Simulation summary

DD-PBE0 on HSE06 geometries predicts that Al incorporated on the Ge sublattice adjacent to Al incorporated on the Ge sublattice in quartz-type germanium dioxide (charge -1, spin 1/2, about C1 symmetry, nucleus: Ge with 4 O at 1.70 to 1.75 Å, 3.66 Å from the atom with the most spin) has a ⁷³Ge quadrupolar coupling constant of 26.7 MHz and a spin density integrated over the atom's Voronoi cell of -0.001 electrons.